First-principles data

tetragonal TiPbO3 (P4mm), Li interstitial by HSE06 -> closest lithium–oxygen distance, charge state +1 1.92 angstrom
fluorite CeO2, Li substitutional on Ce by DD-RSH-CAM -> closest lithium–oxygen distance, charge state +1 1.91 angstrom, off-center distance of the Li dopant, charge state +1 0.92 angstrom, closest lithium–oxygen distance, charge state 0 1.98 angstrom, off-center distance of the Li dopant, charge state 0 0.59 angstrom, closest lithium–oxygen distance, charge state -3 2.44 angstrom, off-center distance of the Li dopant, charge state -3 0.06 angstrom